compound & system & theory & remark & result \\
\hline
gaseous Nb(NtBu)H3⁺ & doublet, rearranged, cation of: (tert-butylimido)trihydridoniobium & ωB97X-D3(BJ) & - & niobium–nitrogen distance 1.874 angstrom; shortest niobium–hydrogen distance 1.743 angstrom \\
gaseous Nb(NEt2) & name: (diethylamido)niobium & ωB97X-D3(BJ) & - & niobium–nitrogen distance 1.957 angstrom \\
the second intermediate in the aqueous cleavage of the Nb-N bond of NbO(OH)2-NHNbO(OH)2 (a cluster model of the oxidised surface of a nitride of Nb) by H3PO4 & 3 further explicit waters, etchant at 1 mol/L, a path on which the metal first binds the new group; at this point: with the bond whole and a new group other than water on the metal & B3LYP-D4/C-PCM & - & r(Nb–N_leaving) 2.230 angstrom \\
the gas-phase ligand exchange NbBr5 + SiH3N(CH3)2 → Nb(N(CH3)2)Br4 + SiH3Br & - & ωB97X-D3(BJ) & - & new Nb–N bond length in the first product 1.88 angstrom; Nb–N Mayer bond order in the first product (new bond) 1.31; Hirshfeld atomic charge of niobium in product 1 0.67 e; length of the new silicon–bromine bond in the second reaction product 2.21 angstrom; Mayer bond order of the new Si-Br bond in the second product 1.13; Si Hirshfeld charge (product 2) 0.31 e \\
gas-phase ligand exchange Nb((CH3)3CN)(N(CH3)2)3 + AlCl3 → Nb((CH3)3CN)(N(CH3)2)2Cl + Al(N(CH3)2)Cl2 & - & ωB97X-D3(BJ) & - & d(Nb-N) for the reacting bond of reactant 1 2.00 angstrom; first-reactant Mayer bond order for the Nb–N bond that undergoes reaction 0.85; Nb Hirshfeld charge (first reactant) 0.78 e; length of the reacting Al–Cl bond in the second reactant 2.07 angstrom; Al-Cl Mayer BO (reacting bond, reactant 2) 1.27; Hirshfeld charge of the aluminum atom in the second reactant 0.54 e \\
gaseous Nb(NtBu)F3⁺ & doublet, cation of: (tert-butylimido)trifluoroniobium & ωB97X-D3(BJ) & - & niobium–nitrogen distance 1.830 angstrom; minimum Nb–F distance between central atom and ligand 1.816 angstrom; maximum Nb–F distance (central atom to ligand) 1.825 angstrom; minimum bond angle θ(F–Nb–F) 107 deg; ∠(F–Nb–F)_max 116 deg; angle F-Nb-N 107 deg \\
gaseous Nb(NtBu)H2 & name: (tert-butylimido)dihydridoniobium & ωB97X-D3(BJ) & - & niobium–nitrogen distance 1.720 angstrom; niobium–hydrogen distance (centre to ligand) 1.795 angstrom; angle between two Nb–H bonds 118 deg; angle H-Nb-N 103 deg \\
gaseous Nb(NtBu)(OH)3 & name: (tert-butylimido)trihydroxoniobium & ωB97X-D3(BJ) & - & niobium–nitrogen distance 1.739 angstrom; niobium–oxygen distance (centre to ligand) 1.915 angstrom; minimum bond angle θ(N–Nb–O) 108 deg; ∠(N–Nb–O)_max 109 deg; angle between two Nb–O bonds 110 deg \\
gaseous Nb(NH2)⁺ & quartet, cation of: amidoniobium & ωB97X-D3(BJ) & - & niobium–nitrogen distance 1.919 angstrom \\
reactant complex of the gas-phase ligand exchange Nb(N(CH3)2)5 + AlH3 → NbH(N(CH3)2)4 + AlH2(N(CH3)2) & calculated as a singlet & ωB97X-D3(BJ) & - & Nb-N bond length (bond that breaks during the reaction) 2.32 angstrom; Mayer bond order of the Nb–N bond broken in the reaction 0.47; Al-H bond length (bond that breaks during the reaction) 1.62 angstrom; Mayer bond order of the Al–H bond broken in the reaction 0.90; Nb-H bond distance (bond that forms during the reaction) 3.91 angstrom; Mayer bond order for the niobium–hydrogen bond established in the course of the reaction 0.00 \\
gaseous Nb(NtBu)Cl2⁻ & triplet, anion of: (tert-butylimido)dichloroniobium & ωB97X-D3(BJ) & a ground state's spin is unsure & niobium–nitrogen distance 1.774 angstrom; niobium–chlorine distance (centre to ligand) 2.431 angstrom; angle between two Nb–Cl bonds 120 deg; angle Cl-Nb-N 120 deg \\